{"formula": "MoN₂ (molybdenum dinitride)", "sg": "P6̄m2", "case": "+2.25% (0001) biaxial strain, out-of-plane dimension fixed", "xc": "M11", "calculated minimum direct energy gap [eV]": 5.505}